Computed values

According to MACE-MPA-0 (machine-learned potential), AgCo5Sn2 (Pm) has a lowest ω_opt(Γ) (< 0 if imaginary) of 68.02 cm^-1. At the HSE06@PBE level, ordered Mg₀.₅Cd₀.₅Te (P3m1) (-0.75% isotropic strain within the (0001) plane) shows a computed minimum vertical band gap of 2.131 eV. According to r2SCAN, Mo2Al (I4/mmm) (on the lattice of Cr2Al) has a density of states within about 0.2 eV of the Fermi energy of 0.932 states/eV per atom and an average Fermi velocity of 3.315 10⁵ m/s. At the PBE+U level, V3CuP4O16 (Pm) shows a magnetization M of 0.25 μB/atom.